Computed values

compound  space group  method  result
HgIn4Br4  C2/m  r2SCAN+rVV10  Hg 5d orbital occupancy per atom 9.9; DOS-weighted average of E − E_VBM over occupied Hg 5d states -6.36 eV; In 5s orbital occupancy per atom 1.8; DOS-weighted average of E − E_VBM over occupied In 5s states -3.20 eV; In 5p orbital occupancy per atom 1.1; Br 4p orbital occupancy per atom 5.3
Ga₄Zn₃IrCa₂  P4̄m2  DFT (r2SCAN)  Ga 4p orbital occupancy per atom 2.9; centre of gravity of the occupied Ga 4p states with respect to the Fermi energy -3.01 eV
GeV₂O₆  P1̄  r2SCAN+U  O 2p orbital occupancy per atom 4.9; DOS-weighted average of E − E_VBM over occupied O 2p states -4.13 eV
ReAg₃Cl₂F₆  C2/m  DFT (r2SCAN)  Ag 4d orbital occupancy per atom 9.9; DOS-weighted average of E − E_VBM over occupied Ag 4d states -2.18 eV; Re 5d orbital occupancy per atom 4.0; DOS-weighted average of E − E_VBM over occupied Re 5d states -5.06 eV; Cl 3p orbital occupancy per atom 5.6; DOS-weighted average of E − E_VBM over occupied Cl 3p states -3.30 eV